DFT results

Cu3Au4 (C2/m)
functional: r2SCAN meta-GGA
small-sphere absorption in water over the 400–700 nm range: 29 μm²/μm³
small-sphere absorption in water over the 700–1350 nm range: 2.0 μm²/μm³

ordered Cs₁.₅K₀.₅NO₃ (P3̄m1)
functional: HSE06 hybrid DFT
calculated E_gap: 2.99 eV

ordered Ba₁.₅Ca₀.₅TiO₄ (P3̄m1)
functional: r2SCAN meta-GGA
V_zz(Ca): -2.98 ×10²¹ V/m²
quadrupole asymmetry parameter for calcium: 0.00
size of the Ca NMR quadrupolar coupling C_Q: 2.94 MHz
frequency of the uppermost Ca NQR line: 0.631 MHz
V_zz(Ti): -3.93 ×10²¹ V/m²
quadrupole asymmetry parameter for titanium: 0.00

C₁₀H₁₆Cl₂N₄O₃ (P1̄)
functional: r2SCAN+rVV10
distance between the nearest carbon and chlorine atoms: 1.74 Å

PaCrPbO₆ (P312)
functional: r2SCAN meta-GGA
effective mass of electrons in the (001) plane: 2.0 m_e
electron mass parallel to the c-axis: 0.87 m_e

MnHf₂ (P3̄m1)
functional: r2SCAN meta-GGA
V_zz(Hf): -3.29 ×10²¹ V/m²
quadrupole asymmetry parameter for hafnium: 0.00
size of the Hf NMR quadrupolar coupling C_Q: 268 MHz
frequency of the uppermost Hf NQR line: 57.5 MHz
V_zz(Mn): 4.09 ×10²¹ V/m²
quadrupole asymmetry parameter for manganese: 0.00

NbRb₂I₅Br (I4mm)
functional: r2SCAN+rVV10
energy above the convex hull: 4 meV/atom
atomization energy per atom: 3.08 eV/atom
density: 4.57 g/cm³
energy of formation including the spin-orbit interaction: -1.159 eV/atom

V4Pd5 (I4/mmm)
functional: r2SCAN meta-GGA
C11: 258 GPa
C12: 100 GPa
C13: 143 GPa
C33: 201 GPa
C44: 98.1 GPa
C66: 62.5 GPa

RuLa₆Br₁₀ (P1̄)
functional: r2SCAN+rVV10
m_e*: 6.40 m_e

ZrTiSnC (P63mc)
functional: r2SCAN meta-GGA
V_zz(Zr): 4.42 ×10²¹ V/m²
quadrupole asymmetry parameter for zirconium: 0.00
size of the Zr NMR quadrupolar coupling C_Q: 18.8 MHz
frequency of the uppermost Zr NQR line: 5.64 MHz
V_zz(Ti): 1.62 ×10²¹ V/m²
quadrupole asymmetry parameter for titanium: 0.00

Pb₂CdB₂O₆ (C2/m)
functional: r2SCAN shifted to the HSE06 gap + spin-orbit coupling
direct optical absorption onset E_onset at 1 μm⁻¹: 3.85 eV
calculated energy difference ΔE (absorption onset minus band gap): 0.56 eV
direct optical absorption onset E_onset at 10 μm⁻¹: 4.11 eV
direct contribution to the absorption coefficient at 589 nm: 0.00 per μm
limiting efficiency of a 0.5-micrometre-thick solar cell based on the direct absorption spectrum: 0.2 %

Ag4Au4Sn (I4/mmm)
functional: r2SCAN meta-GGA
CIE 1976 lightness: 89
CIELAB a*: 0.00
b* value: 11
C*_ab: 11

GaLaSe₃ (C2/m)
functional: r2SCAN+rVV10
C44: 31.9 GPa
C55: 40.0 GPa
C66: 20.0 GPa
C15: 14.5 GPa
C25: 3.9 GPa
C35: 12.8 GPa

Sr₃GeN (Pm3̄m)
functional: r2SCAN+rVV10
Sr 4d PDOS at E_F (states/eV/Sr atom): 0.43
Ge 4s PDOS at E_F (states/eV/Ge atom): 0.008
Ge 4p PDOS at E_F (states/eV/Ge atom): 2.04
N 2p PDOS at E_F (states/eV/N atom): 0.45

Pd₄B (I4₁/amd)
functional: r2SCAN meta-GGA
plasma energy ħω_p: 5.03 eV
r.m.s. Fermi speed: 6.36 ×10⁵ m/s
product of resistivity and mean free path: 12.7 ×10⁻¹⁶ Ω m²
minimum plasma frequency: 4.95 eV
maximum Drude plasma frequency: 5.07 eV
product of resistivity and electron mean free path along the most favourable axis: 12.6 ×10⁻¹⁶ Ω m²

PtCuLa₄Ra₂O₁₀ (Cmmm)
functional: r2SCAN meta-GGA
volume per atom: 15.8 A^3/atom

Al₅Rh₄Ti (P4/mmm)
functional: r2SCAN meta-GGA
bulk modulus B_0: 180 GPa

HfY₂CaO₆ (R3)
functional: r2SCAN meta-GGA
cohesive energy including spin-orbit coupling: 7.04 eV/atom

InZn₁₆Sc₂ (R3m)
functional: r2SCAN meta-GGA
absorptive part of the interband relative permittivity at 0.5 eV: 70
absorptive part of the interband relative permittivity at 0.75 eV: 61
absorptive part of the interband relative permittivity at 1 eV: 42
absorptive part of the interband relative permittivity at 1.25 eV: 34
absorptive part of the interband relative permittivity at 1.5 eV: 35
absorptive part of the interband relative permittivity at 2 eV: 32

SrIr4B4 (P42/n)
functional: r2SCAN meta-GGA
remark: metallic, and in good metals electrons carry most of the heat
ratio of bulk to shear moduli (K/G): 2.66
compressional wave velocity: 5.20 km s⁻¹
transverse speed of sound: 2.60 km s⁻¹
mean sound speed: 2.92 km s⁻¹
Debye temperature (Θ_D): 369 K
lower limit of lattice thermal conductivity: 1.0 W/mK

BiInBa (P3m1)
functional: r2SCAN+rVV10
DOS effective mass m_d* of the conduction band: 1.5 m_e
effective conduction band density of states (300 K): 4.5e+19 cm⁻³
energy separation to the next conduction band: 0.38 eV
m_h*: 0.23 m_e
m_h* (DOS): 0.98 m_e
effective DOS N_v (T = 300 K): 2.4e+19 cm⁻³

MgKRbH₄ (Cmcm)
functional: r2SCAN meta-GGA
r2SCAN band gap without spin-orbit coupling: 3.89 eV

CoAl6 (Cmcm)
functional: r2SCAN meta-GGA
⟨q_Bader⟩(Co): -4.45 e
⟨q_Bader⟩(Al): 0.74 e

VCoBiO₅ (P1̄)
functional: r2SCAN+U shifted to the HSE06 gap
long-wavelength index of refraction: 2.21
optical permittivity ε_opt: 4.90
real part of the complex refractive index at 589 nm: 2.31
optical anisotropy Δn in the long-wavelength limit: 0.053
birefringence (λ = 589 nm): 0.063
constringence: 17